Calculated properties

1. Sc2BiTe in Pbcm: r2SCAN+rVV10, quasi-harmonic to first order mean linear thermal expansion coefficient at 300 K from r2SCAN 11.5 ×10⁻⁶ K⁻¹, average linear thermal expansion coefficient from 300 to 1000 K calculated with r2SCAN 12.0 ×10⁻⁶ K⁻¹, r2SCAN-calculated mean Grüneisen constant at 300 K 1.47, α_V B_T (300 K, r²SCAN) 2.24 MPa/K